DFT results

SiH3N(CH3)2 adsorbed on the Co/Si-terminated CoSi2(110) surface / detailed balance with unit sticking on optB88-vdW//rev-vdW-DF2 (remark: the same calculation in rev-vdW-DF2 missed its lab check on binding energies; an adsorbed state has a lower form, perhaps behind a barrier) / log10 of the desorption rate constant in s⁻¹ at 200 °C 8.5 / log10 of the desorption rate constant in s⁻¹ at 300 °C 10.1 / log10 of the desorption rate constant in s⁻¹ at 400 °C 11.2